First-principles data

transition-state theory on rev-vdW-DF2//r2SCAN+rVV10 run on a-Al2O3 (7.2 OH/nm²), reaction [C5H7O2]* + Ru(EtCp)2 → EtCp* + [C5H7O2]Ru(EtCp)* (Ru(EtCp)2 = bis(ethylcyclopentadienyl)ruthenium) at a full inhibitor layer of acetylacetone (enol) (bound by Hacac + OH* → C5H7O2* + H2O; 3.6 per nm²), less one molecule per cell,, 1.11 nm² periodic slab, gas held at 10 Pa (remark: not checked against measurements; from a constrained structure, not a true saddle; one patch of a glass that a learned potential made; the slab has a lower form; with estimated vibrations) finished: log10 of the rate constant of the reaction from the adsorbed state in s⁻¹ (250 °C) = -47.3
HSE06 ΔSCF on r2SCAN geometries run on 2H-tungsten disulphide, missing sulfur atom, 2H polytype, at the measured lattice, charge 0, atom: W with 5 S at 2.37 to 2.40 Å, 2.4 Å from the defect (remark: such values missed their lab check, which had only other elements) finished: core-level W 4f binding-energy shift (relative to the perfect crystal) = -0.07 eV
CCSD(T)//ωB97X-D3(BJ) run on formation of CuHClI from CuCl and HI by gas-phase oxidative addition (remark: the same calculation in ωB97M-V missed its lab check on activation energies; its basis overbinds saddles with such heavy atoms, so the barrier is probably too low) finished: activation enthalpy at 298 K (from separated reactants, triplet path) = 232.6 kJ/mol
HSE06 on r2SCAN geometries run on amorphous In-Ga-Zn oxide (In:Ga:Zn = 1:1:4), O atom (bonded to 1 Ga and 3 Zn; 2.87 Å from the defect) at an O vacancy holding one H (charge -1; as H on metal; the missing O was bonded to 1 In and 3 Zn; nearest metals Zn at 1.6 Å, Zn at 1.8 Å, In at 2.0 Å, Zn at 2.1 Å and Zn at 3.5 Å) (remark: such values missed their lab check; a learned potential made the glass; it may ionize in a larger cell; metals trap two of the electrons, and in HSE06 such forms are almost never as stable as charge +1) finished: quadrupole coupling C_Q of ¹⁷O = -2.81 MHz
HSE06 on r2SCAN geometries run on silicon nitride (Si3N4) (P63/m), isostructural with β-Si3N4, shear plane (01-10), shear direction [2-1-10], remaining stresses relaxed (remark: the same calculation in r2SCAN missed its lab check) finished: ideal shear strength (estimated at r2SCAN's peak strain) = 21.0 GPa
r2SCAN on r2SCAN+rVV10 geometries run on clean Ru(0001) surface, surface Ru atom (bonded to 9 Ru, and to F of the adsorbate; level with the adsorbate-free surface's top heavy atom) beside intact adsorbed SiMe3F, surface coverage 0.99 nm⁻² (remark: at best metastable, as a reacted form is lower) finished: Bader charge of Ru (ground state) = 0.09 e, Bader charge of Ru (with the core hole, counting its charge) = -0.19 e
transition-state theory on rev-vdW-DF2//r2SCAN+rVV10 run on OH-terminated wz-CoO(0001), 5.7 bridge-bonded OH per nm², a model for cobalt's native oxide, tetrakis(ethylmethylamido)hafnium adsorbed, 1.40 nm² periodic slab, gas held at 10 Pa (remark: not checked against measurements; includes a rearrangement of the surface; this method nearly closes the oxide's gap) finished: log10 of the equilibrium fractional coverage by the intact molecule, ignoring reactions (250 °C) = -3.3
r2SCAN-D4//ωB97X-D3(BJ) run on gas-phase dissociative ionization e⁻ + GaMe3(CO) → GaMe2(CO) + CH3⁺ + 2 e⁻ (remark: not checked against measurements) finished: thermochemical threshold energy at 0 K = 12.64 eV
DD-RSH-CAM run on 2H-molybdenum disulphide (P63/mmc), rhodium-for-molybdenum substitution (remark: less sure for a partly filled d or f shell) finished: transition level above valence band (+1/0) = 0.23 eV, transition level below conduction band (+1/0) = 1.24 eV, transition level above valence band (0/-1) = 0.69 eV, transition level below conduction band (0/-1) = 0.78 eV
LAK on r2SCAN geometries run on InGaZnO4 (space group R3m) doped with 3.1×10²¹ cm⁻³ Si on 25% of the In sites, Ga and Zn on separate crystal planes, periodically arranged neutral dopants, cell fixed to the undoped r2SCAN one, spin-orbit interaction omitted (remark: not checked against measurements) finished: Fermi level above the conduction band edge = 1.894 eV
HSE06 on r2SCAN geometries run on InAs (F-43m) with C on 3.12% of the In sites (5.6×10²⁰ cm⁻³), periodic array of neutral dopants, at the undoped r2SCAN+rVV10 lattice, no spin-orbit coupling (remark: not checked against measurements) finished: calculated band gap of the undoped host = 0.385 eV
transition-state theory on r2SCAN+rVV10 (no better than guessing on published processes) run on bare Mo(110) versus amorphous SiO2 with 4.1 OH per nm², initial uptake of MoCl5 after the inhibitor ethanol (100 Pa; a full layer wherever it stays), precursor at 10 Pa (remark: this method missed its lab check on sticking probabilities; first steps on ideal surfaces, not a film's selectivity; one patch of a glass that a learned potential made; the slab has a lower form; this approach missed its lab check on selectivity; uptake on Mo(110) is rough) finished: log10 of the uptake rate on Mo(110) over that on SiO2 (250 °C) = 1.0
RPBE run on regular Hf-O bond near the interface of HfO2/nitrided SiO2 on Si(001), 1.1 Å into the amorphous SiO2 from interface 2, the first interface of SiO2 with HfO2, total charge 0, reaction: Hf-O + H2 → Hf-H + H-O (remark: one path at one site in one model; the bonds that change differ from those named; an end point may not be fully relaxed; not checked against measurements) finished: energy of the initial state relative to the neutral site alone and H2 in the gas = 0.33 eV, energy of the transition state relative to the neutral site alone and H2 in the gas = 2.88 eV, energy of the final state relative to the neutral site alone and H2 in the gas = 2.21 eV
PBEsol ΔSCF on r2SCAN+rVV10 geometries run on bare RuAl(110), surface Al atom (bonded to 6 Ru and 4 Al, and to Cl of the adsorbate; level with the adsorbate-free surface's top heavy atom) beside reacted SiH3Cl (split into SiH (on Ru), 2 × H (on Ru) and Cl (on Al and Ru)), coverage 1.00 per nm² (remark: its lab check passed, but had no case like this; its calibration, in a metal, may not carry over; other products may be lower) finished: core-level Al 2p3/2 binding energy (from the Fermi level, calibrated to one measured line) = 72.64 eV
HISS run on baddeleyite-type hafnia, nitrogen-for-oxygen substitution, O site with Hf coordination number 3 and average bond distance 2.08 Å, supercell moment 0 μB for charge +1, 1 μB for charge 0 (remark: one charge is never the lowest (negative U); a lower electronic state was found; from an extrapolated curve; such values missed their lab check) finished: relaxation energy (charge 0, from the geometry of charge +1) = 4.81 eV
LAK on r2SCAN geometries run on a-InGaZnO4 model prepared by cooling at 3 K/ps, Ga atom (bonded to 5 O at 1.90 to 1.99 Å), defect-free quenched configuration #8 (remark: such values missed their lab check; a learned potential made the glass) finished: quadrupole coupling C_Q of ⁷¹Ga = -12.1 MHz